Simulation summary

Co7Ge in #65 by r2SCAN meta-GGA => net magnetization 1.5 μB per atom
BaCdSe2 in #62 by HSEsol => net magnetization 0.0 μB per atom